Computed values

Q: What does DFT (PBEsol) give for PtPd5 (P-6m2)?
A: The bulk elastic modulus is 216 GPa.

Task: estimate the PET-OMat-S (machine-learned potential) result for Ca2Rh3Ni (R-3m) (-2% uniaxial strain along [1-100]).
Answer: strain energy E_s 3.438 meV atom⁻¹ and stress along the uniaxial loading direction (positive for tension) -3.199 GPa